Compound & Space group & Case & Functional & Remark & Result \\
\hline
tetragonal PbTiO3 & P4mm & +2% uniaxial strain along [100], other dimensions held & r2SCAN meta-GGA & doubtful: two programs disagree under PBEsol & distance from oxygen to the closest atom in its first coordination shell 1.735 Å \\
Y6C2NO3 & C2/m & - & r2SCAN meta-GGA & - & distance from oxygen to the closest atom in its first coordination shell 2.487 Å; longest O–neighbour distance in the first coordination sphere 2.493 Å \\
O6Se2Sn & P21/c, monoclinic & - & HSE06 hybrid DFT & - & distance from oxygen to the closest atom in its first coordination shell 1.686 Å; longest O–neighbour distance in the first coordination sphere 1.703 Å \\
beta-cobalt pyroarsenate & - & at a pressure of 5 GPa & HSE06 hybrid DFT & doubtful: two programs disagree under PBEsol & distance from oxygen to the closest atom in its first coordination shell 1.666 Å; longest O–neighbour distance in the first coordination sphere 1.696 Å \\
CaPtAs2O8 & C2/m & +1% biaxial strain in the (001) plane & r2SCAN meta-GGA & doubtful: two programs disagree under PBEsol & distance from oxygen to the closest atom in its first coordination shell 1.644 Å \\
SrO2 (strontium peroxide) & C2/c, monoclinic & - & r2SCAN meta-GGA & - & distance from oxygen to the closest atom in its first coordination shell 1.504 Å; longest O–neighbour distance in the first coordination sphere 1.504 Å \\
Ba2Bi2O2S3 & C2/m, monoclinic & - & r2SCAN meta-GGA & - & distance from oxygen to the closest atom in its first coordination shell 2.065 Å; longest O–neighbour distance in the first coordination sphere 2.065 Å \\
rhombohedral LAO & R-3c, rhombohedral & under +0.75% shear between [1-100] and [11-20] & r2SCAN meta-GGA & doubtful: the cell may not be fully relaxed & distance from oxygen to the closest atom in its first coordination shell 1.900 Å; longest O–neighbour distance in the first coordination sphere 1.905 Å \\
Cu3InO6Y2 & C2/m, monoclinic & - & r2SCAN meta-GGA & - & distance from oxygen to the closest atom in its first coordination shell 1.813 Å; longest O–neighbour distance in the first coordination sphere 1.814 Å \\
Ba2LaO6Ta & C2/m, monoclinic & - & r2SCAN meta-GGA & - & distance from oxygen to the closest atom in its first coordination shell 2.002 Å; longest O–neighbour distance in the first coordination sphere 2.003 Å \\
Cd2HfO4 & C2/m, monoclinic & - & HSE06 hybrid DFT & - & distance from oxygen to the closest atom in its first coordination shell 2.064 Å \\
CaAl2O4 (monocalcium aluminate) & P21/m, monoclinic & - & HSE06 hybrid DFT & - & distance from oxygen to the closest atom in its first coordination shell 1.872 Å; longest O–neighbour distance in the first coordination sphere 1.986 Å \\